Calculations on the hafnium tin sulfide HfSnS₄ (Cmmm) (-2.4% biaxial strain in the (001) plane, other dimensions held) with DFT (PBEsol) yield a density of states N(E) averaged over approximately E_F ± 0.2 eV of 0.079 states/eV per atom, a strain-induced change in total energy of 15.92 meV/atom and an average of the two in-plane principal stresses (tension taken as positive) of -4.921 GPa.
Calculations on GeSiO₄ (C2) (-1.5% uniaxial strain along [001]) with PBE+D3 yield a strain-induced change in total energy of 0.703 meV/atom and a stress along the uniaxial loading direction (positive for tension) of -1.056 GPa.
Calculations on AlN (P63/mmc) (-0.75% uniaxial strain along [11-20]) with PBEsol+D3 yield a harmonic average of the effective mass of holes over crystal directions of 0.679 m_0, a strain-induced change in total energy of 0.837 meV/atom and a stress along the uniaxial loading direction (positive for tension) of -4.332 GPa.
Calculations on the Ta-Al compound TaAl₂ (Fm3̄m) with DFT (PBEsol) yield a volume of 19.9 Å³ per atom.
With r2SCAN meta-GGA, we obtain for the Fe-Co compound Fe₃Co₅ (Pmm2) a computed band gap of 0.00 eV.
With DFT (PBEsol), we obtain for CHf3O8 (R3m) a computed band gap of 3.60 eV.
With DFT (PBEsol), we obtain for the calcium cadmium oxide CaCdO₂ (P4/mmm) a density of states N(E) averaged over approximately E_F ± 0.2 eV of 0.098 states/eV per atom.
With DFT (PBEsol), we obtain for the barium zirconium lead oxide Ba₂ZrPbO₆ (I4/m) a total (electronic + ionic) dielectric constant of 31.3.
With DFT (PBE), we obtain for delta-Pd₂Al₃ (P3̄m1) (-1.5% biaxial strain in the (11-20) plane) a computed band gap of 0.00 eV.
With WC, we obtain for the Ni-Rh compound NiRh₂ (I4/mmm) a density of states N(E) averaged over approximately E_F ± 0.2 eV of 1.715 states/eV per atom and a mean Fermi velocity ⟨v_F⟩ of 3.491 10⁵ m/s.
Calculations on the barium manganese thallium oxide Ba₂MnTl₂O₆ (I4/mmm) with PBE+U yield a magnetic moment per atom of 0.00 μB/atom.
With DFT (PBE), we obtain for PtPb (P63/mmc) a density of states N(E) averaged over approximately E_F ± 0.2 eV of 0.525 states/eV per atom, a G_VRH of 29.17 GPa, an aggregate Young's modulus Y (VRH) of 78.98 GPa, a C11 of 114.0 GPa, a C12 of 74.86 GPa and a C13 of 62.41 GPa.
With PBE0, we obtain for the calcium tin oxide Ca₂SnO₄ (P2₁/c) a computed band gap of 4.93 eV. In the lab, Ca2SnO4 (Pbam) shows a band gap of 5.05 eV.
Calculations on W4S3Te5 (Pm) with r²SCAN+D3(BJ) yield a formation enthalpy of -0.33 eV/atom.
With PBE+D3(BJ), we obtain for LaAsO₄ (I4₁/amd) (at 4 GPa) a volume of 14.8 Å³ per atom.
Calculations on Sr2NBr (R-3m) with PW91 (remark: doubtful: it includes the strain energy of another functional's geometry) yield a formation enthalpy of -1.40 eV/atom.